NbRuNiAl (F-43m), (110) surface, 4.3 Å film by DFT (LDA) → DOS within ~0.2 eV of EF 1.119 states/eV per atom
Ca2Rh (Fm-3m) by r2SCAN+D3(BJ)-ATM+SOC → DOS within ~0.2 eV of EF 0.795 states/eV per atom, mean magnitude of the group velocity on the Fermi surface 3.911 10⁵ m/s